Simulation summary

monoclinic ZrO₂ (space group P2₁/c, #14), Cl(O)-Si(Zr), q = -1, 3-coordinate O site, point group C1 by HSE06 at r²SCAN's lattice -> average Si–O bond length over 2 bonds to the defect Si 1.695 Å